First-principles data

According to DD-RSH-CAM, Al replacing Zn (AlZn) (site 1 of 2) in MgBeZn2Te4 (space group #156) (1/8 substitution) (remark: doubtful) has a total spin magnetic moment of the cell of 0.000 Bohr magnetons and a maximum spin magnetic moment on a single atom of 0.000 Bohr magnetons. At the r²SCAN level, Fe replacing Ge (FeGe) in Bi2Ge3O9 (space group #176) (1/6 substitution) shows a total spin magnetic moment of the cell of 4 Bohr magnetons and a maximum spin magnetic moment on a single atom of 3.062 Bohr magnetons. According to r2SCAN+rVV10, Se replacing As (SeAs) in Ga6N2P3As (space group #156) (1/4 substitution) (remark: doubtful: the moment doesn't fit the electron count, so bands are partly filled on this k-mesh) has a total spin magnetic moment of the cell of 0.541 Bohr magnetons and a maximum spin magnetic moment on a single atom of 0.032 Bohr magnetons. According to rMS-RPBEl, a neutral Al vacancy (next to 1 N) in Al5NP4 (space group I-4) (30-atom cell) has a total spin magnetic moment of the cell of 0.998 Bohr magnetons and a maximum spin magnetic moment on a single atom of 0.221 Bohr magnetons. According to PBEsol+SOC, the neutral B vacancy (VB) (site 1 of 2) in huntite-type TmAl3B4O12 (40-site supercell) (remark: doubtful) has a total spin magnetic moment of the cell of 6.585 Bohr magnetons, a maximum spin magnetic moment on a single atom of 1.626 Bohr magnetons and a largest magnitude of the atomic orbital moment μL of 2.676 Bohr magnetons. According to r2SCAN+rVV10, Ag substituting for Mn (next to 4 Al and 4 Mn) in Mn2CoAl (space group F-43m) (12.5% Ag) has a total spin magnetic moment of the cell of 30 Bohr magnetons and a maximum spin magnetic moment on a single atom of 3.689 Bohr magnetons. At the r2SCAN+rVV10 level, Ag replacing Fe (AgFe) (site 2 of 6) in MnFe9CoPt (space group #99) (1/18 substitution) (remark: doubtful) shows a total spin magnetic moment of the cell of 59.85 Bohr magnetons. According to N12, Hg replacing Ag (HgAg) in RaAgSF (space group #129) (1/8 substitution) (remark: doubtful: the moment doesn't fit the electron count, so bands are partly filled on this k-mesh) has a total spin magnetic moment of the cell of 0.834 Bohr magnetons and a maximum spin magnetic moment on a single atom of 0.157 Bohr magnetons. At the PBEsol level, Ni substituting for Si (site 1 of 2) in B3Si (space group Imma) (1 in 8) (remark: doubtful: the moment doesn't fit the electron count, so bands are partly filled on this k-mesh) shows a total spin magnetic moment of the cell of 1.563 Bohr magnetons and a maximum spin magnetic moment on a single atom of 0.557 Bohr magnetons. At the r2SCAN+D4 level, a neutral N-on-C antisite in Al4CN2O (space group I-42m) (40-atom cell) (remark: doubtful) shows a total spin magnetic moment of the cell of 0.407 Bohr magnetons and a maximum spin magnetic moment on a single atom of 0.003 Bohr magnetons. At the LDA level, the neutral In vacancy (VIn) (site 2 of 2) in Sc4In2AlN7 (space group #8) (42-site supercell) (remark: doubtful: the moment doesn't fit the electron count, so bands are partly filled on this k-mesh) shows a total spin magnetic moment of the cell of 1.244 Bohr magnetons and a maximum spin magnetic moment on a single atom of 0.238 Bohr magnetons. According to PBEsol, the neutral O vacancy (VO) (site 2 of 4) in Q-phase NaNbO3 (40-site supercell) (remark: doubtful) has a total spin magnetic moment of the cell of 0.222 Bohr magnetons and a maximum spin magnetic moment on a single atom of 0.009 Bohr magnetons. According to MS0, a neutral Au-on-Cr antisite (AuCr) in AuInCr4S8 (space group #216) (28-site supercell) has a total spin magnetic moment of the cell of 19.08 Bohr magnetons and a maximum spin magnetic moment on a single atom of 2.948 Bohr magnetons. According to r²SCAN, the neutral Cr vacancy (VCr) (site 3 of 3) in KCr5Se8 (space group #12) (28-site supercell) has a total spin magnetic moment of the cell of 24 Bohr magnetons and a maximum spin magnetic moment on a single atom of 3.037 Bohr magnetons. At the r2SCAN+rVV10 level, Se replacing N (SeN) (site 3 of 3) in Y2C3N6 (space group #12) (1/18 substitution) shows a total spin magnetic moment of the cell of 1 Bohr magnetons and a maximum spin magnetic moment on a single atom of 0.126 Bohr magnetons. At the SCAN+rVV10 level, Te replacing Cu (TeCu) in delafossite CuGaO2 (14.3% Te substitution) shows a total spin magnetic moment of the cell of 1 Bohr magnetons and a maximum spin magnetic moment on a single atom of 0.201 Bohr magnetons. According to SCAN+rVV10, a neutral Rb-on-Ca antisite in Rb2CaMgBi2 (space group P-4m2) (24-atom cell) has a total spin magnetic moment of the cell of 1 Bohr magnetons and a maximum spin magnetic moment on a single atom of 0.107 Bohr magnetons. According to r2SCAN+D3(BJ)-ATM, Re replacing Nb (ReNb) in monoclinic wolframite ScNbO4 (12.5% Re substitution) has a total spin magnetic moment of the cell of 2 Bohr magnetons and a maximum spin magnetic moment on a single atom of 1.014 Bohr magnetons. According to vdW-DF-cx, Mo replacing Nb (MoNb) in RbNbAsO5Cl (space group #129) (1/4 substitution) has a total spin magnetic moment of the cell of 1 Bohr magnetons and a maximum spin magnetic moment on a single atom of 0.754 Bohr magnetons. According to LDA, Hg replacing Cu (HgCu) in chalcopyrite CuAlS2 (6.25% Hg substitution) (remark: doubtful: the moment doesn't fit the electron count, so bands are partly filled on this k-mesh) has a total spin magnetic moment of the cell of 0.745 Bohr magnetons and a maximum spin magnetic moment on a single atom of 0.184 Bohr magnetons. According to r2SCAN+D3(BJ)-ATM, In replacing Zn (InZn) (next to 3 Se and 1 Te) in ordered Cd0.6Zn0.4Se0.6Te0.4 (space group #1) (1/6 substitution) (remark: doubtful: the moment doesn't fit the electron count, so bands are partly filled on this k-mesh) has a total spin magnetic moment of the cell of 0.833 Bohr magnetons and a maximum spin magnetic moment on a single atom of 0.190 Bohr magnetons. At the PBEsol level, Ag replacing Zn (AgZn) (site 2 of 2) in ordered Mg0.2Zn0.8O (space group #71) (1/20 substitution) shows a total spin magnetic moment of the cell of 1 Bohr magnetons and a maximum spin magnetic moment on a single atom of 0.370 Bohr magnetons. According to PBEsol, Li substituting for Zn (site 2 of 4) in BeZn4Se3Te2 (space group Imm2) (1 in 12) (remark: doubtful) has a total spin magnetic moment of the cell of 0.130 Bohr magnetons and a maximum spin magnetic moment on a single atom of 0.019 Bohr magnetons. At the PBEsol level, Ti replacing Y (TiY) in Y2Si2O7 (space group #11) (1/8 substitution) shows a total spin magnetic moment of the cell of 1 Bohr magnetons and a maximum spin magnetic moment on a single atom of 0.749 Bohr magnetons. At the DD-RSH-CAM level, the neutral Sr vacancy (VSr) in SrTaNO2 (space group #99) (30-site supercell) (remark: doubtful) shows a total spin magnetic moment of the cell of 2 Bohr magnetons. According to LDA, the neutral P vacancy (VP) (site 2 of 2) in Al7P2As3Sb2 (space group #160) (56-site supercell) (remark: doubtful) has a total spin magnetic moment of the cell of 0.000 Bohr magnetons and a maximum spin magnetic moment on a single atom of 0.000 Bohr magnetons. At the LDA level, Te replacing Nb (TeNb) in tetragonal YNbO4 (space group #88) (25% Te substitution) shows a total spin magnetic moment of the cell of 0.995 Bohr magnetons. At the AM05 level, Lu substituting for Sr in SrSiO3 (space group Pm-3m) (1 in 8) (remark: doubtful) shows a total spin magnetic moment of the cell of 0.263 Bohr magnetons and a maximum spin magnetic moment on a single atom of 0.019 Bohr magnetons. At the PBEsol level, Hg replacing Ga (HgGa) (site 2 of 3) in In2Ga5Sb7 (space group #119) (1/10 substitution) (remark: doubtful) shows a total spin magnetic moment of the cell of 0.374 Bohr magnetons and a maximum spin magnetic moment on a single atom of 0.038 Bohr magnetons. At the r2SCAN+D3(BJ) level, a neutral Al-on-Sb antisite in Al4P2AsSb (space group Amm2) (32-atom cell) (remark: doubtful) shows a total spin magnetic moment of the cell of 0.147 Bohr magnetons and a maximum spin magnetic moment on a single atom of 0.015 Bohr magnetons. According to r²SCAN, Au substituting for Ag in AgCuFe2O4 (space group P-6m2) (1 in 4) has a total spin magnetic moment of the cell of 40 Bohr magnetons and a maximum spin magnetic moment on a single atom of 4.052 Bohr magnetons. According to r²SCAN, Mg replacing Sn (MgSn) in pyrite-type SnO2 (space group #205) (1/16 substitution) has a total spin magnetic moment of the cell of 2 Bohr magnetons and a maximum spin magnetic moment on a single atom of 0.217 Bohr magnetons.